DFT results

crystal	space group	system	theory	remark	result	observed
Zr8Pt2CuNi	I4/mmm	-	HISS	-	volume 19.5 Å³/atom	-
IST	Immm	-	PBEsol	-	volume 28.5 Å³/atom	-
ordered CsCd0.5Hg0.5Sb	P-6m2	-	PBEsol	-	elastic constant C44 9.92 GPa; Poisson's ratio (Hill average) 0.252; longitudinal speed of sound in a polycrystal 2.676 km/s; transverse speed of sound in a polycrystal 1.542 km/s; elastic Debye temperature 149.9 K	-
ordered Zn0.25Mg0.75	P-6m2	-	SCAN	-	volume 20.1 Å³/atom	-
Cu2CdSnSTe3	Cm	under 0.5 GPa pressure	PBEsol	without LO-TO splitting	top optical phonon 292 cm-1	-
ordered Sc0.25Ga0.25Al0.5N	Pmm2	under biaxial strain of -1% in the (001) plane	r2SCAN	without LO-TO splitting	top optical phonon 721 cm-1	-
Ca3AgSn2	P4/mmm	-	HSE06	without LO-TO splitting	top optical phonon 181 cm-1	-
ZrNbRuC	P63mc	-	HSEsol+SOC	-	calculated band gap 0.00 eV	-
ordered SrAgP0.5As0.5	P-6m2	under 4 GPa pressure	TM	-	volume 22.0 Å³/atom	-
YAgSe2	C2/m	+1% biaxial strain in the (010) plane	HSE06	-	calculated band gap 2.63 eV	-
La4SeS3Cl4	Pm	-	HSE06	-	calculated band gap 2.48 eV	-
CaAuAgGe2	I-4m2	on the lattice of CaAuCuGe2	PBEsol	-	lowest optical phonon at the zone centre (negative if imaginary) 54.67 cm⁻¹	-
A15 niobium-tin	Pm-3n	-2% [111] uniaxial strain	sX-LDA	-	calculated band gap 0.00 eV	unstrained Nb3Sn (A15, Pm-3n): band gap 0 eV (a metal, no gap)
HfZrCSe	P-6m2	-	rSCAN	-	density of states within about 0.2 eV of the Fermi level 0.178 states/eV per atom	-
AsPO4	Cmcm	-	MACE-MPA-0 (machine-learned potential)	doubtful: it relaxed to a cell whose proportions differ from the given one's by over 8%; without LO-TO splitting	top optical phonon 1014 cm-1	-
Cr4Al	C2/m	-	HISS	-	volume 11.5 Å³/atom	-